## Mg₄ZnO₅ [C2/m]
DFT (PBEsol) results
lowest optical phonon at the zone centre (negative if imaginary): 146.6 cm⁻¹

## K₅Ca₂Bi₃ [I4/mmm]
PET-OMAD-S (machine-learned potential) results
lowest optical phonon at the zone centre (negative if imaginary): 31.29 cm⁻¹

## Pt₂InAs [Pmn2₁]
MACE-MPA-0 (machine-learned potential) results
lowest optical phonon at the zone centre (negative if imaginary): 47.57 cm⁻¹

## Sb₄S₃Te₃ [Cm]
SevenNet-l3i5 (machine-learned potential) results
lowest optical phonon at the zone centre (negative if imaginary): -44.16 cm⁻¹

## PdNiBiSb [P3m1]
PET-OMat-S (machine-learned potential) results
lowest optical phonon at the zone centre (negative if imaginary): 94.47 cm⁻¹

## GeSi3C3Sn [P3m1]
DFT (PBE) results
lowest optical phonon at the zone centre (negative if imaginary): 86.53 cm⁻¹

## CdMnSe₂ [R3m]
MACE-MPA-0+D3(BJ) (machine-learned potential) results
lowest optical phonon at the zone centre (negative if imaginary): 29.90 cm⁻¹

## CoPdNi2 [C2/m]
MACE-MPA-0 (machine-learned potential) results
lowest optical phonon at the zone centre (negative if imaginary): 122.4 cm⁻¹

## TaNbAl₆ [C2/m]
DFT (PBEsol) results
lowest optical phonon at the zone centre (negative if imaginary): 145.9 cm⁻¹

## MoGeSi [Cmmm]
MACE-MPA-0 (machine-learned potential) results
lowest optical phonon at the zone centre (negative if imaginary): 157.4 cm⁻¹

## MoRu₂Al [Fm3̄m]
PET-OMat-S (machine-learned potential) results
lowest optical phonon at the zone centre (negative if imaginary): 172.3 cm⁻¹

## MnVO4 [Pmn21]
MACE-MPA-0 (machine-learned potential) results
lowest optical phonon at the zone centre (negative if imaginary): -67.87 cm⁻¹